At the DFT (r2SCAN) level, N_O in low-density a-InGaZnO₄ (4.75 g/cm³) (averaged over sites) (remark: a learned potential made the glass; not checked against measurements, and a related check on crystals missed; the sites that gave a value needn't be typical) shows an incorporation energy of ½N₂ into the O vacancy (initial charge +2, final charge -1, Fermi energy at the CBM, negative if exothermic) of 0.04 eV.